SiO2(101) (α-cristobalite, 4.9 single silanols/nm²), band of the antisymmetric N-H stretch of weakly hydrogen-bonded NH2 bonded to N (one mode per cell) at the reacting site after the step O-MoCl4* + N2H4 → O-MoCl3(NHNH2)* + HCl (earlier: MoCl5 binds at O-H and loses Cl as HCl), 1.6 nm² supercell
functional: rev-vdW-DF2
remark: not checked against measurements; the product may have lower forms
infrared intensity per cell for polarization perpendicular to the surface: 1.0 km/mol

WZ Al0.86B0.14N(0001) between Mo-terminated MoN(0001) plates with no voltage across them, 8 cation monolayers (ML), ordered zigzag-chain arrangement of the rarer cation, NiAs-type MoN lattice-matched to the film by strain, one domain
functional: PBEsol with a finer k-mesh on r2SCAN+rVV10 geometries
remark: the same calculation in r2SCAN+rVV10 missed its lab check; the electrode is strained by up to 6.4%; an interface reacted; includes any change in the interface's bonding
electron barrier change ΔΦn upon polarization switching (away from the electrode minus toward it): -0.19 eV

amorphous In-Ga-Zn oxide (In:Ga:Zn = 2:3:1), 102 O atoms, defect-free, quenched sample 8
functional: r²SCAN
remark: not checked against measurements; a learned potential made the glass
mean initial-state O 1s core-level shift (CLS) of the 4 sites with 3 In and 1 Ga nearest neighbours, relative to the mean binding energy of all O sites: 0.25 eV
mean initial-state O 1s core-level shift (CLS) of the 18 sites with 1 In and 2 Ga nearest neighbours, relative to the mean binding energy of all O sites: -0.06 eV
mean initial-state ΔEB(O 1s) of the 8 atoms bonded to 1 In, 2 Ga and 1 Zn (vs. mean of all O): 0.02 eV
mean initial-state O 1s core-level shift (CLS) of the 3 sites with 1 In and 3 Ga nearest neighbours, relative to the mean binding energy of all O sites: 0.29 eV
mean initial-state ΔEB(O 1s) of the 11 atoms bonded to 1 In, 1 Ga and 1 Zn (vs. mean of all O): -0.14 eV

Ge dangling bond (backed by three Ge) with added F near the interface of GeO2 on Ge(001) (model 2), d_int = 0.0 Å (in Ge, from interface #2)
functional: HSE06
remark: one site in one model; the site was built around H, so may be tight; a lower structure may be missing; not checked against measurements
F binding energy for a Fermi level at the top of the Ge valence band, measured from interstitial F lying 8.8 Å into the Ge (positive means bound): 1.84 eV
energy required to move the bound F to an interstitial site 8.8 Å into the Ge when the Fermi level lies at mid-gap of Ge: 1.41 eV
binding energy EB in the n-type limit (EF at the Ge CBM, reference: F interstitial 8.8 Å into the Ge, positive means bound): 0.74 eV

Ga3AlP4 (#215), Mg at an interstitial site, ordered alloy, under the most favorable growth conditions for the defect, Δμ_Mg = -0.67 eV relative to the elemental phase
functional: r2SCAN with HSE06 band edges
remark: a lower state may be missing; not checked against measurements
ΔEf(q = +2) with the Fermi energy at the VBM: -0.02 eV
ΔEf(q = +1) with the Fermi energy at the VBM: 2.22 eV
ΔEf(q = 0) with the Fermi energy at the VBM: 3.55 eV
midgap formation energy: 2.27 eV

baddeleyite (zirconium(IV) oxide), substitutional Al impurity at the Zr site adjacent to a substitutional Si impurity at the Zr site, charge 0, spin 1/2, about C1 symmetry, nucleus: Si with 4 O at 1.64 to 1.66 Å, part of the defect, 2.89 Å from the atom with the most spin
functional: PBEsol on HSE06 geometries
remark: a lower, rearranged state exists
Voronoi spin population of the atom: -0.003 electrons

amorphous oxide with a metal composition of In:Ga:Zn = 2:1:3, O atom (neighbours Zn at 1.96 Å (which has 4 O), Ga at 1.99 Å (5 O), Zn at 2.03 Å (4 O), Zn at 2.06 Å (4 O); 3.7 Å from the defect) at interstitial H (charge -1; as H on metal; nearest metals Zn at 1.7 Å, Zn at 1.7 Å, Zn at 2.6 Å, Zn at 2.7 Å and Zn at 3.0 Å)
functional: LAK ΔSCF on r2SCAN geometries
remark: not checked against measurements; a learned potential made the glass; usually not the lowest form at this charge; includes a lasting rearrangement of the glass; without the cell's charged background, about 0.2 eV higher per unit of positive charge
core-electron binding energy shift ΔCEBE of O 1s from the O mean in the defect-free film: -0.09 eV

disilicon dinitride oxide (#36), substitutional B impurity at the Si site adjacent to a substitutional C impurity at the N site, ground-state configuration in each charge state
functional: HSE06
remark: the pair may not be bound; not checked against measurements
P_min (q = -2, EF at VBM), lowest principal value of the elastic dipole tensor Pij (P > 0 for expansion): -1.9 eV
intermediate principal value of the force dipole tensor (elastic dipole, positive for dilation of the crystal) in the -2 charge state, EF at the valence band top: 2.7 eV
largest elastic dipole eigenvalue at charge -2, Fermi energy at the valence-band maximum (positive if the lattice expands): 3.7 eV